Simulation summary

Crystal & Space group & Theory & Remark & Highest-frequency Γ mode without LO–TO splitting [cm-1] \\
\hline
wurtzite MgTe & #186 & r²SCAN & without LO-TO splitting & 265 \\
tetragonal Li$_4$WO$_5$ & #79 & r2SCAN+U & without LO-TO splitting & 801 \\
orthorhombic La$_2$Cu$_2$O$_5$ & #55 & r2SCAN+U & without LO-TO splitting & 595 \\
monoclinic ZnTi$_3$O$_7$ & #9 & HSE06 & without LO-TO splitting & 865 \\
trigonal LiCaCuSiS$_4$ & #144 & r²SCAN & without LO-TO splitting & 560 \\
CuScTe2 & I-42d & HSE06+D3 & without LO-TO splitting & 259 \\
KLaMn2O6 & Fm-3m & r2SCAN+U & without LO-TO splitting & 794 \\
orthorhombic Ba$_2$Gd$_2$Cu$_2$Ti$_2$O$_{11}$ & #26 & r2SCAN+U & without LO-TO splitting & 774 \\
orthorhombic ZrNbO$_3$N & #29 & HSE06 & without LO-TO splitting & 847 \\
monoclinic ordered PbZr$_{0.75}$Ti$_{0.25}$O$_3$ & #8 & HSE06 & without LO-TO splitting & 739 \\
rhombohedral Ca$_3$SiO$_5$ & #160 & PBE0 & without LO-TO splitting & 977 \\
inverse trirutile Cr2WO6 & P42/mnm & PBEsol+U & without LO-TO splitting & 843 \\